DFT results

## hexagonal lithium cadmium borate, Sb substituting for Cd, 1-in-6 replacement
PBEsol results
substitution energy: 2.37 eV

## Pd6Y2Sb3 [P31m, trigonal], Ge substituting for Sb, 1-in-9 replacement
PBEsol results
substitution energy: -0.42 eV

## ThSi2-type YSi2 [I41/amd], Lu substituting for Y, 1 in 10
N12 results
substitution energy: 0.33 eV

## Ga6P5As [P31m, trigonal], C substituting for P (site 1 of 2), 1-in-15 replacement
LDA results
remark: doubtful: it includes the strain energy of another functional's geometry
substitution energy: 2.74 eV

## NbTi2B4 [Immm, orthorhombic], Sn substituting for Nb, 1-in-5 replacement
MS-PBEl results
remark: doubtful: it includes the strain energy of another functional's geometry
substitution energy: 5.98 eV

## tetragonal cesium strontium chloride, I substituting for Cl (2-fold site), 1-in-18 replacement
LDA results
remark: doubtful: it includes the strain energy of another functional's geometry
substitution energy: 0.97 eV

## ZrHf4Se6Te4 [P3m1, trigonal], Sb substituting for Te (site 2 of 4), 1-in-12 replacement
PET-OMat-S (machine-learned potential) results
remark: doubtful: it includes the strain energy of another functional's geometry
substitution energy: 1.44 eV

## Cu2ZnAl2 [P2/c], Ga substituting for Zn, 1 in 6
r2SCAN+D3(BJ) results
remark: doubtful: it includes the strain energy of another functional's geometry
substitution energy: -0.10 eV

## Y2PdAg [Fm-3m], Au substituting for Ag, 1 in 8
HSE06 results
substitution energy: -1.14 eV

## Ni2BaAs2O8 [R-3, rhombohedral], Al substituting for Ni, 1-in-8 replacement
HSE06 results
remark: doubtful: it includes the strain energy of another functional's geometry
substitution energy: -1.21 eV

## AuLa2LiO2Te2 [P-4m2, tetragonal], N substituting for O (site 2 of 2), 1-in-8 replacement
N12 results
substitution energy: 4.48 eV

## MoSi2-type PdTi2, vanadium substituting for Pd, 1-in-9 replacement
r2SCAN+D3(BJ)-ATM results
substitution energy: 1.49 eV

## Al2YLa [Fm-3m, cubic], Pb substituting for Al, 1-in-16 replacement
PET-OMat-S (machine-learned potential) results
substitution energy: 0.03 eV

## pyrochlore lanthanum stannate, Hf substituting for Sn, 1-in-8 replacement
rMS-RPBEl results
remark: doubtful: it includes the strain energy of another functional's geometry
substitution energy: -5.55 eV

## PtHf6Se2 [P31m, trigonal], P substituting for Se, 1-in-12 replacement
GAM results
remark: doubtful: it includes the strain energy of another functional's geometry
substitution energy: -1.25 eV

## NiRhLaP2 [Cmme, orthorhombic], Al substituting for Ni, 1-in-6 replacement
HSE06 results
substitution energy: 1.72 eV

## Sr2BaO [Fd-3m, cubic], La substituting for Sr, 1-in-16 replacement
r2SCAN+rVV10 results
remark: doubtful: the cells may be in different spin or electronic states, so their differences needn't come from the stated change
substitution energy: -1.19 eV

## uranium nitride chloride [P4/nmm, tetragonal], Ta substituting for U, 1-in-8 replacement
PBEsol results
substitution energy: 2.19 eV

## SnHgAg2Te4 [I-42m, tetragonal], Li substituting for Hg, 1-in-4 replacement
LDA results
remark: doubtful: it includes the strain energy of another functional's geometry
substitution energy: -1.06 eV

## Hf3Sb [P1], Bi substituting for Sb, 1 in 8
HSE06 results
remark: doubtful: it includes the strain energy of another functional's geometry
substitution energy: 1.13 eV

## Ga3In4As6Sb [Cm, monoclinic], Sn substituting for As (site 2 of 6), 1-in-18 replacement
r2SCAN results
substitution energy: 1.67 eV

## TlCl [Fm-3m], Pb substituting for Tl, 1 in 16
PBEsol results
substitution energy: 1.18 eV

## NbSn5 [Pmma], Ti substituting for Nb, 1 in 4
r2SCAN results
substitution energy: -0.47 eV

## Nb3SnS6 [P6322], Ta substituting for Nb (site 2 of 2), 1 in 12
r2SCAN+SOC results
remark: doubtful: it includes the strain energy of another functional's geometry
substitution energy: 0.16 eV

## Sb2Se2Te [R3m, rhombohedral], Cl substituting for Se (6-fold site), 1-in-14 replacement
MS-B86bl results
remark: doubtful: it includes the strain energy of another functional's geometry
substitution energy: 0.14 eV

## SnInAu [P6_3mc, hexagonal], Li substituting for Au, 1-in-8 replacement
PET-MAD-S 1.6 (machine-learned potential) results
substitution energy: 0.01 eV

## Ba5Sb4 [P2_1/c, monoclinic], K substituting for Ba (site 1 of 3), 1-in-20 replacement
r2SCAN results
remark: doubtful: it includes the strain energy of another functional's geometry
substitution energy: 1.41 eV

## TaTi4C5 [I4/m], F substituting for C (next to 2 Ta and 4 Ti), 1 in 15
PET-MAD-S 1.6 (machine-learned potential) results
substitution energy: -3.17 eV

## HgSnS2 [P3m1, trigonal], Br substituting for S (site 1 of 2), 1-in-18 replacement
HSE06 results
remark: doubtful: it relaxed to a cell whose proportions differ from the given one's by over 8%
substitution energy: 0.44 eV

## wolframite-type scandium niobate [P2/c, monoclinic], K substituting for Sc, 1-in-8 replacement
r2SCAN results
substitution energy: 10.21 eV

## Pd4In3 [R-3], Zn substituting for In, 1 in 12
PET-OMat-S (machine-learned potential) results
substitution energy: -0.05 eV

## Ir3HfY2 [P4/mmm, tetragonal], Pt substituting for Ir (12-fold site), 1-in-27 replacement
PET-OMat-S (machine-learned potential) results
substitution energy: -0.69 eV